Simulation summary

Within HSE06, the VAgCs2S4 (0 1 0) surface (space group No. 70) (13.9 Å film) is found to have a valence band maximum below the vacuum level of 4.95 eV.
Within r²SCAN, an Al_i (q = 0) center in Al3Mn2Si2 (space group No. 8) (35-atom cell) is found to have a maximum host-atom displacement of 1.139 Å.